melt-quenched amorphous Si–La–Zr–O (17.9 at.% Si, 14.3 at.% La, 3.6 at.% Zr and 64.3 at.% O) / DFT-r2SCAN (remark: a learned potential made the glass) / ε_s: 13.5
melt-quenched amorphous Zr–Ti–Bi–O (17 at.% Zr, 13.2 at.% Ti, 3.7 at.% Bi and 66 at.% O) / r2SCAN+rVV10 (remark: a learned potential made the glass) / density: 5.344 g/cc / modulus of elasticity: 121 GPa / average cation coordination: 6.10 / mean bond length ⟨d⟩: 2.091 Å / formation energy relative to the pure elements: -3.31 eV per atom
melt-quenched amorphous Zn–Ge–W–Hf–O (18.8 at.% Zn, 7.1 at.% Ge, 6 at.% W, 5.6 at.% Hf and 62.4 at.% O) / r2SCAN+rVV10 (remark: a learned potential made the glass) / density: 6.329 g/cc / modulus of elasticity: 82.9 GPa / average cation coordination: 4.83 / mean bond length ⟨d⟩: 1.957 Å / formation energy relative to the pure elements: -2.15 eV per atom
amorphous Ti73Te27 oxide / DFT-r2SCAN (remark: a learned potential made the glass) / ε_s: 25.3
a-ZrCuAu (atomic ratio Zr:Cu:Au = 51:30:19) / DFT-r2SCAN (remark: a learned potential made the glass) / density: 9.188 g/cc / mean coordination number (MCN): 11.9 / mean bond length ⟨d⟩: 2.968 Å / formation energy relative to the pure elements: -0.205 eV per atom
melt-quenched amorphous Pb–Ba–Bi–Te–O (22.2 at.% Pb, 8.9 at.% Ba, 4.4 at.% Bi, 8.9 at.% Te and 55.6 at.% O) / r2SCAN+rVV10 (remark: a learned potential made the glass) / density: 7.045 g/cc / modulus of elasticity: 31.0 GPa / average cation coordination: 4.45 / mean bond length ⟨d⟩: 2.366 Å / formation energy relative to the pure elements: -1.56 eV per atom
amorphous Fe70B16Nb8Cr6 / DFT-r2SCAN (remark: a learned potential made the glass) / density: 7.486 g/cc / mean coordination number (MCN): 12.3 / mean bond length ⟨d⟩: 2.538 Å / formation energy relative to the pure elements: 0.0828 eV per atom
amorphous Si75Y25 oxynitride with 25% N / DFT-r2SCAN (remark: a learned potential made the glass) / ε_s: 9.05
melt-quenched amorphous Zn–Si–In–O (23.2 at.% Zn, 12.6 at.% Si, 6.3 at.% In and 57.9 at.% O) / DFT-r2SCAN (remark: a learned potential made the glass) / ε_s: 9.95
melt-quenched amorphous Si–Y–Ti–O–N (23 at.% Si, 13.1 at.% Y, 2.3 at.% Ti, 44.4 at.% O and 17.3 at.% N) / a learned potential / density: 3.646 g/cc / atom density: 76.53 atoms/nm³ / mean coordination of the cations: 4.928
amorphous Si50K30B12P8 oxide / r2SCAN+rVV10 (remark: a learned potential made the glass) / density: 2.222 g/cc / average cation coordination: 4.68 / mean bond length ⟨d⟩: 2.133 Å / formation energy relative to the pure elements: -2.73 eV per atom
melt-quenched amorphous SbTeS (atomic ratio Sb:Te:S = 5:56:39) / r2SCAN with HSE06's shift (remark: a learned potential made the glass) / RI at 1550 nm: 4.164
melt-quenched amorphous GeSbTeSe (atomic ratio Ge:Sb:Te:Se = 10:30:24:36) / r2SCAN with HSE06's shift (remark: a learned potential made the glass) / RI at 1550 nm: 3.777
melt-quenched amorphous GeSiTeSe (atomic ratio Ge:Si:Te:Se = 12:21:38:29) / r2SCAN with HSE06's shift (remark: a learned potential made the glass; this method failed a lab check: Tauc gap, between like materials) / calculated band gap energy by the Tauc method: 1.08 eV
amorphous Zr50Hf40La10 oxynitride with 44% N / r2SCAN with HSE06's shift (remark: a learned potential made the glass) / calculated band gap energy by the Tauc method: 3.15 eV / RI at 633 nm: 2.506
melt-quenched amorphous Al–La–Si–Ta–O (18.3 at.% Al, 6.6 at.% La, 6.6 at.% Si, 5.1 at.% Ta and 63.4 at.% O) / a learned potential / density: 4.367 g/cc / atom density: 74.37 atoms/nm³ / mean coordination of the cations: 4.995